Computed values

Crystal  Symmetry  System  Method  Remark  Formation energy [eV]
trigonal Ta5VCN5  P3m1, no. 156  neutral vacancy on the tantalum sublattice (v_{Ta}) (site 2 of 5), 48-atom simulation cell, with respect to the elemental phases  PET-OMat-S (machine-learned potential)  -  3.10
monoclinic Ga4B3As7  Cm, no. 8  neutral vacancy on the arsenic sublattice (V_{As}) (site 6 of 7), 42-atom simulation cell, with respect to the elemental phases  SevenNet-0 (machine-learned potential)  -  1.43
hexagonal GeSi5  P6_3mc, no. 186  neutral germanium-on-silicon antisite defect (Ge_{Si}) (site 2 of 5), supercell size: 48 atoms, chemical potential limit: Ge-rich  DFT (PBEsol)  doubtful  0.07
orthorhombic titanium iron silicide (TiFeSi)  Pnma, no. 62  neutral vacancy on the iron sublattice (V_{Fe}), 24-atom simulation cell, with respect to the elemental phases  HSE06 hybrid DFT  doubtful: it includes the strain energy of another functional's geometry  1.53